Calculated properties

Formula; System; Theory; Remark; log10 of the forward rate constant (s⁻¹) at 25 °C, starting from the adsorbed reactant; log10 of the forward rate constant (s⁻¹) at 250 °C, starting from the adsorbed reactant; log10 of the forward rate constant (s⁻¹) at 600 °C, starting from the adsorbed reactant
OH-functionalized amorphous SiO2 at 4.1 OH/nm²; etch step (*O)3SiF + HCl(g) + NH3(g) → (*O)2SiClF + *OH + NH3(g) (HCl breaking the Si-O back bond, with NH3 as the proton's relay), at the Si that starts bonded to F at 1.58, O at 1.60, O at 1.61 and O at 1.63 Å, whose 1.63 Å bond breaks, 1.45 nm² cell; transition-state theory on r²SCAN+rVV10; "this method missed its lab check on barriers; a higher saddle may lie on the way; a proton is already shared or passed in the adsorbed state; one patch of a glass that a learned potential made; one site of one small amorphous model; the reference surface relaxed to a lower form; the saddle covers only a later part of the step; the surface is metastable, as it has a lower form"; -11.6; -1.2; 4.4